{"formula": "In2Ti2Al3Sb7", "sg": "R3m", "xc": "PBEsol", "DOS within ~0.4 eV of E_F [states/eV per atom]": 0.402, "spin polarisation in the vicinity of the Fermi level [%]": -3.17, "largest local spin magnetic moment μ_spin [Bohr magnetons]": 0.221}
{"formula": "Al4SiC4", "sg": "#186", "case": "+2% uniaxial strain along [0001]", "xc": "PBEsol", "E_strain [meV atom⁻¹]": 4.978, "uniaxial normal stress (compression negative) [GPa]": 7.017}
{"formula": "SrAl2PtO6", "sg": "#148", "xc": "HSE06", "calculated band-gap energy [eV]": 4.51}
{"formula": "CaMgGe", "sg": "#189", "xc": "PET-OMat-S (machine-learned potential)", "V/N [Å³ per atom]": 23.4}
{"formula": "Cu2ZnCl4", "sg": "#121", "xc": "PBEsol", "enthalpy of formation [eV per atom]": -0.75}
{"formula": "Sr2ZnO2Cl2", "sg": "#12", "xc": "LDA", "hole conductivity effective mass (directional harmonic mean) [m_e]": 2.166}
{"formula": "Mg3Y2Co2", "sg": "#12", "case": "+1.5% biaxial strain in the (010) plane", "xc": "r2SCAN", "DOS within ~0.2 eV of E_F [states/eV per atom]": 0.693, "E_strain [meV atom⁻¹]": 1.708, "avg. in-plane stress (+ = tension) [GPa]": 0.856}
{"formula": "Li2SnGeS4", "sg": "Cm", "case": "-1.5% biaxial strain in the (100) plane, other dimensions held", "xc": "PBEsol", "hole conductivity effective mass (directional harmonic mean) [m_e]": 0.720, "E_strain [meV atom⁻¹]": 3.521, "avg. in-plane stress (+ = tension) [GPa]": -1.730}
{"formula": "Sr2SiGeH12", "sg": "R-3m", "case": "+2.4% biaxial strain in the (0001) plane", "xc": "r2SCAN", "V/N [Å³ per atom]": 10.5}
{"formula": "Ta3W13", "sg": "#38", "case": "-1% uniaxial strain along [010]", "xc": "PET-MAD-S 1.6 (machine-learned potential)", "E_strain [meV atom⁻¹]": 1.419, "uniaxial normal stress (compression negative) [GPa]": -2.859}
{"formula": "PdSnF6", "sg": "#166", "xc": "N12", "hole conductivity effective mass (directional harmonic mean) [m_e]": 1.887}
{"formula": "Hf2ZrVMn2Si4", "sg": "Cm", "case": "+0.8% uniaxial strain along [010]", "xc": "r2SCAN", "d_max from Mn to its first coordination shell [Å]": 2.389, "average strain perpendicular to the loading direction [%]": -0.273}